First-principles data

According to r2SCAN+rVV10, ZnMnGa4Se8 (P-4, No. 81) has a magnetization M of 0.00 Bohr magnetons per atom.
According to HSE06, Li4U3NpS8 (R-3m, No. 166) has a calculated band gap of 0.00 eV.